Computed values

## yttrium zirconium oxide YZr4O9 (space group P1), 2.5 GPa
hybrid DFT (HSE06) results
volume: 12.0 Å³/atom

## hafnium molybdenum silicide Hf2MoSi6 (space group C222)
DFT-PBEsol results
room-temperature resistivity: 18.2 μΩ·cm

## Sr3Cr2O6 (space group I4/mmm)
DFT-PBEsol results
remark: without LO-TO splitting
maximum zone-center phonon frequency (no LO-TO splitting): 654 cm⁻¹

## NiAs-type BaO (space group P63/mmc)
r²SCAN+SOC results
volume: 20.5 Å³/atom

## Na2GeMoN4 (space group I-4), +0.8% uniaxial strain parallel to [001]
PET-OMat-S+D3(BJ) (machine-learned potential) results
strain energy: 0.163 meV atom⁻¹
longitudinal stress in uniaxial tension (+) or compression (−): 0.480 GPa

## bismuth indium fluoride BiInF4 (space group C2/c)
HSE03+SOC results
remark: doubtful
electron band mass: 0.66 m0

## β-SrCN2 (space group R-3m), +5.4% shear strain between [11-20] and [0001]
hybrid DFT (HSE06) results
calculated E_g: 4.40 eV

## VTa3CN3 (space group P3m1)
vdW-DF2 results
calculated E_g: 0.00 eV

## Zn-Pt-Al compound ZnPtAl5 (space group P4/mmm)
hybrid DFT (HSE06) results
remark: doubtful: it includes the strain energy of another functional's geometry
formation energy: -0.34 eV/atom

## hafnium chromium nitride Hf2CrN (space group Immm), fixed Hf2TiN cell
hybrid DFT (HSE06) results
lowest zone-center optical phonon frequency (negative if imaginary): 120.3 cm⁻¹

## GaAl3AsSb3 (space group P3m1)
DFT-PBEsol results
lowest zone-center optical phonon frequency (negative if imaginary): 39.45 cm⁻¹

## SrInO6I (space group P312)
DFT-PBEsol results
m_h* (harmonic average over directions): 4.507 m0
Voigt–Reuss–Hill shear modulus: 39.71 GPa
Young's modulus (Voigt–Reuss–Hill average): 103.5 GPa
single-crystal elastic constant C11: 188.5 GPa
single-crystal elastic constant C12: 99.52 GPa